{"formula": "hydroxylated monoclinic HfO2(-111) surface (2.3 terminal OH/nm², 2.3 bridging OH/nm²)", "case": "Hf atom (bonded to 4 O, and to 2 O of the surface) of intact adsorbed Hf(OtBu)4, coverage 0.57 per nm²", "xc": "r²SCAN ΔSCF on r²SCAN+rVV10 geometries", "remark": "not checked against measurements; less sure for a transition metal in a compound", "core-level Hf 4f7/2 binding-energy shift (relative to Hf bonded to 4 O in gaseous Hf(OtBu)4) [eV]": 0.29, "initial-state part of the Hf 4f7/2 shift (relative to Hf bonded to 4 O in gaseous Hf(OtBu)4) [eV]": 1.31, "final-state (screening) part of the Hf 4f7/2 shift (relative to Hf bonded to 4 O in gaseous Hf(OtBu)4) [eV]": -1.02}